Computed values

Task: estimate the r²SCAN result for rhombohedral Th6SiP7 in R3.
Answer: width of the energy window where the principal components of Re ε differ in sign 0.00 eV, chroma in the L*a*b* color space 4, lightness L* 72, CIELAB red–green component 2, b* component in CIE L*a*b* color space -4 and minimum plasma frequency over polarization directions 1.72 eV

Q: What does r²SCAN+rVV10 give for Nb2CS2 in R-3m?
A: The width of the energy window where the principal components of Re ε differ in sign is 0.00 eV, the chroma in the L*a*b* color space is 6, the lightness L* is 70, the CIELAB red–green component is 2, the b* component in CIE L*a*b* color space is 6 and the minimum plasma frequency over polarization directions is 1.97 eV.

Task: estimate the r²SCAN result for tetragonal intermetallic Li2MgGa3 in I41/amd.
Answer: width of the energy window where the principal components of Re ε differ in sign 0.00 eV, chroma in the L*a*b* color space 2, lightness L* 87, CIELAB red–green component -1, b* component in CIE L*a*b* color space -1 and minimum plasma frequency over polarization directions 3.68 eV

Task: estimate the r²SCAN result for orthorhombic intermetallic Sr3Pt in Cmcm.
Answer: width of the energy window where the principal components of Re ε differ in sign 0.00 eV, chroma in the L*a*b* color space 20, lightness L* 80, CIELAB red–green component -3, b* component in CIE L*a*b* color space 20 and minimum plasma frequency over polarization directions 1.75 eV